Simulation summary

- Pt6AlIn (P4/mmm), P4/mmm order with 33% unlike pairs: PBEsol volume 15 Å³/atom
- V2Rh3Pt (Cmmm), +3% shear strain between [010] and [001]: r2SCAN D(E) averaged from about 0.2 eV below to about 0.2 eV above EF 0.926 states/eV per atom, elastic strain energy 5.107 meV/atom, shear stress component 3.960 GPa
- HfPd5Al4 (P4/mmm): PET-OMat-S (machine-learned potential) lowest zone-centre optic mode frequency (negative when imaginary) 54.21 cm^-1
- V6CrGe (Pm-3), +2.4% axial strain in the [001] direction: MACE-MPA-0 (machine-learned potential) volume 13 Å³/atom
- Ru3Cu2Co2 (C2/m): PBEsol E_f 0.2 eV/atom
- Ge2N2O (Imm2), -1% biaxial strain in the (100) plane: HSE06@PBE computed minimum vertical band gap 4.618 eV
- TaCoNi2Al4 (P4/mmm): PBEsol E_f -0.4 eV/atom
- Rh3MnAs4 (Pm): PBEsol B0 179 GPa
- BaAu2As2 (P2_1/m): r²SCAN-L D(E) averaged from about 0.2 eV below to about 0.2 eV above EF 0.408 states/eV per atom
- Ni5RuAl6 (Cmmm): PBEsol B0 180 GPa
- YScIn2N4 (R3m), +3% biaxial strain in the (0001) plane: HSE06 computed bandgap 1.8 eV
- Zr4N4AtI3 (Amm2): PET-MAD-S 1.6+D3(BJ) (machine-learned potential) volume 24 Å³/atom